Simulation summary

| Crystal | Symmetry | Case | Theory | Theoretical bandgap energy [eV] | lab value |
|---|---|---|---|---|---|
| SnSi3C4 | P3m1 | (11-20) surface, 8.0 Å film | HSE06@PBE | 1.02 | - |
| rock salt aluminium nitride(001) | - | 10.1 Å film | HSE06@PBE | 4.45 | bulk AlN (phase not stated): band gap 6.2 eV (extrapolated to 0 K, Varshni fit) |